{"formula": "orthorhombic Pb3Zr2TiO9", "sg": "Amm2", "case": "neutral v_{Zr}, 30-atom cell, from the pure elements", "xc": "optB88-vdW", "remark": "doubtful: it includes the strain energy of another functional's geometry", "formation energy E_f [eV]": 14.1}
{"formula": "CdHg6Te7", "sg": "Cm", "case": "neutral Te vacancy (site 7 of 7), 42-atom cell, from the pure elements", "xc": "SevenNet-l3i5 (machine-learned potential)", "remark": "doubtful", "formation energy E_f [eV]": 1.2}
{"formula": "AgSn4", "sg": "C2/m", "case": "neutral Ag vacancy, 30-atom cell, Sn-rich", "xc": "HSE06 hybrid DFT", "remark": "doubtful: it includes the strain energy of another functional's geometry", "formation energy E_f [eV]": 1.0}
{"formula": "tetragonal Pt9Sn2Bi", "sg": "P4/mmm", "case": "neutral v_{Sn}, 24-atom cell, from the pure elements", "xc": "optB88-vdW", "remark": "doubtful: it includes the strain energy of another functional's geometry", "formation energy E_f [eV]": 0.6}
{"formula": "Sc2Fe3Ir", "sg": "R-3m", "case": "neutral Sc-on-Fe antisite, 24-atom cell, from the pure elements", "xc": "HSE06 hybrid DFT", "remark": "doubtful: it includes the strain energy of another functional's geometry", "formation energy E_f [eV]": 1.4}
{"formula": "Nb2MoSi2", "sg": "P4/mbm", "case": "neutral C interstitial, 30-atom cell, from the pure elements", "xc": "r²SCAN+SOC", "remark": "doubtful: it includes the strain energy of another functional's geometry", "formation energy E_f [eV]": 0.7}
{"formula": "YAgAl", "sg": "P-6m2", "case": "neutral Y-on-Ag antisite, 36-atom cell, from the pure elements", "xc": "OFR2", "remark": "doubtful: it includes the strain energy of another functional's geometry", "formation energy E_f [eV]": 1.5}
{"formula": "rhombohedral In3Ga2N5", "sg": "R3m", "case": "neutral N_{i}, 30-atom cell, from the pure elements", "xc": "DFT-LDA", "remark": "doubtful: it includes the strain energy of another functional's geometry", "formation energy E_f [eV]": 2.4}
{"formula": "TaNb3AsP3", "sg": "Cm", "case": "neutral As-on-Nb antisite (site 1 of 6), 32-atom cell, from the pure elements", "xc": "MACE-MPA-0 (machine-learned potential)", "formation energy E_f [eV]": 3.5}
{"formula": "WSe2", "sg": "P-6m2", "case": "neutral W vacancy (site 1 of 3), 36-atom cell, Se-rich", "xc": "DFT (PBEsol)", "remark": "doubtful: it includes the strain energy of another functional's geometry", "formation energy E_f [eV]": 3.2}
{"formula": "rhombohedral V2HfTa2C5", "sg": "R3m", "case": "neutral Va_{C} (next to 6 Ta), 40-atom cell, from the pure elements", "xc": "HSE06 hybrid DFT", "remark": "doubtful: it includes the strain energy of another functional's geometry", "formation energy E_f [eV]": 0.6}
{"formula": "W3MoS5Te3", "sg": "Pm", "case": "neutral S interstitial, 24-atom cell, from the pure elements", "xc": "rVV10", "formation energy E_f [eV]": 1.3}
{"formula": "MgCd3SeTe3", "sg": "R3m", "case": "neutral Se vacancy, 32-atom cell, from the pure elements", "xc": "HSE06 hybrid DFT", "remark": "doubtful: it includes the strain energy of another functional's geometry", "formation energy E_f [eV]": 3.7}
{"formula": "monoclinic In5GaAs3Sb3", "sg": "Cm", "case": "neutral v_{In} (site 4 of 5), 36-atom cell, from the pure elements", "xc": "DFT (PBEsol)", "formation energy E_f [eV]": 2.4}
{"formula": "monoclinic NaScAs2O7", "sg": "C2", "case": "neutral v_{O} (site 2 of 4), 33-atom cell, from the pure elements", "xc": "DFT (PBEsol)", "formation energy E_f [eV]": 2.3}
{"formula": "trigonal InB3N4", "sg": "P3m1", "case": "neutral B_{i}, 32-atom cell, from the pure elements", "xc": "PET-OMAD-S+D3(BJ) (machine-learned potential)", "formation energy E_f [eV]": -1.8}
{"formula": "trigonal Pt3Pd2Zn4", "sg": "P-3m1", "case": "neutral v_{Pd}, 36-atom cell, from the pure elements", "xc": "DFT-LDA", "remark": "doubtful: it includes the strain energy of another functional's geometry", "formation energy E_f [eV]": 2.0}
{"formula": "tetragonal YScSn", "sg": "P4/nmm", "case": "neutral Sc_{Sn}, 24-atom cell, from the pure elements", "xc": "DFT (PBEsol)", "formation energy E_f [eV]": 3.1}
{"formula": "trigonal TaNb2SiC4", "sg": "P3m1", "case": "neutral Ta_{Si}, 32-atom cell, from the pure elements", "xc": "DFT-LDA", "remark": "doubtful: it includes the strain energy of another functional's geometry", "formation energy E_f [eV]": -0.4}
{"formula": "CsRbNa2Se2", "sg": "P4mm", "case": "neutral Na-on-Rb antisite, 24-atom cell, from the pure elements", "xc": "AM05", "remark": "doubtful: it includes the strain energy of another functional's geometry", "formation energy E_f [eV]": 0.6}
{"formula": "triclinic ZrSn3S7Se", "sg": "P1", "case": "neutral v_{S} (site 1 of 7), 24-atom cell, from the pure elements", "xc": "SCAN+rVV10", "remark": "doubtful: it includes the strain energy of another functional's geometry", "formation energy E_f [eV]": 1.7}
{"formula": "YZr3Al8", "sg": "R3m", "case": "neutral B interstitial, 36-atom cell, from the pure elements", "xc": "r2SCAN meta-GGA", "formation energy E_f [eV]": 2.0}
{"formula": "TiMo7", "sg": "R-3m", "case": "neutral Ti vacancy, 32-atom cell, Ti-rich", "xc": "r2SCAN meta-GGA", "formation energy E_f [eV]": 4.1}
{"formula": "triclinic In2GaPAs2", "sg": "P1", "case": "neutral v_{Ga}, 36-atom cell, from the pure elements", "xc": "DFT-LDA", "remark": "doubtful: it includes the strain energy of another functional's geometry", "formation energy E_f [eV]": 3.7}